Calculated properties

With HSE06, we obtain for an arsenic substitutional on zinc (As_Zn) (site 2 of 3) in 6H-ZnS [P63mc] (1-in-24 replacement) (remark: doubtful: it includes the strain energy of another functional's geometry) a substitution energy of 4.4 eV. Calculations on Ta substituting for Bi in rhombohedral BiFeO3 [R3c] (1 in 8) with optB88-vdW (remark: doubtful: the moment doesn't fit the electron count, so bands are partly filled on this k-mesh) yield a total magnetization of the cell of 1.198 μB and a largest single-site spin moment (m_max) of 3.639 μB. With optPBE-vdW, we obtain for a neutral Ag-on-Sc antisite (next to 4 Ag and 9 Sc) in Sc4RuAg [P4/mmm] (24-atom cell) a DOS within ~0.4 eV of EF of 1.071 states/eV per atom. Calculations on a gold substitutional on zirconium (Au_Zr) in reidite (ZrSiO4) [I41/a] (1-in-8 replacement) with r2SCAN+D3(BJ) yield a total magnetization of the cell of 1 μB and a largest single-site spin moment (m_max) of 0.408 μB.